- tetragonal VWCr (#107): r2SCAN bulk modulus 264 GPa
- tetragonal RhTaO₄ (#109): r2SCAN bulk modulus 249 GPa
- monoclinic ZrMn₆Fe₆ (#8): r2SCAN bulk modulus 114 GPa
- orthorhombic IO₂F (#19): r²SCAN+rVV10 bulk modulus 28 GPa